Ca6SeSTe4 (C2/m, monoclinic)
functional: optB86b-vdW
remark: doubtful: it includes the strain energy of another functional's geometry
formation energy: -1.86 eV per atom

ScBiS3 (R3c, rhombohedral), uniaxial strain ∥ [1-100]: -1.6%
functional: HSE06
calculated smallest direct gap: 2.429 eV
energy relative to the unstrained cell: 1.255 meV/atom
uniaxial stress, positive in tension: -1.064 GPa